Computed values

Formula	Symmetry	System	Method	Remark	Result
Al4Cu2Co	C2/m	(100)-oriented surface, film 12.5 angstroms in thickness	PBEsol	-	surface energy 1.2 J/m²
BaCdS2	Pnma	neutral Ba vacancy, 32-atom cell	r²SCAN	-	largest spin moment on one atom 0.306 μB
AlP3	R-3m	(11-20)-oriented surface, film 10.6 angstroms in thickness	LDA	-	electron affinity 5.1 eV
fcc Au	-	substitutional Ge (GeAu), 1 of 27 replaced	PET-OMAD-S (machine-learned potential)	-	substitution energy 0.2 eV
Pt2MoSiGe2	Pmc21	(110)-oriented surface, film 9.9 angstroms in thickness	HISS	-	work function 4.8 eV
PdFeSb4	P21/c	(001)-oriented surface, film 9.6 angstroms in thickness	r²SCAN	doubtful: it includes the strain energy of another functional's geometry	surface energy 0.5 J/m²
SnNbTe2SSe	Pm	-	rev-vdW-DF2	-	calculated band gap 0.0 eV
Mg4Ce2PtCu	Amm2	-	HSE06	-	net moment 0.3 μB per atom
AlCuIrZr	F-43m	(110)-oriented surface, film 8.9 angstroms in thickness	PBEsol	-	work function 4.0 eV
SnAuBa	Imm2	-	MS0	doubtful: it includes the strain energy of another functional's geometry	energy of formation -0.8 eV per atom
V2Ca3O8	C2/m	Ta on the vanadium site (Ta(V)), 1 of 8 replaced	r²SCAN	-	substitution energy -0.6 eV
InSc2S4	I41/amd	neutral vacancy on the In sublattice (VIn), supercell of 28 atoms	r²SCAN	-	density of states within about 0.4 eV of the Fermi level 0.183 states/eV per atom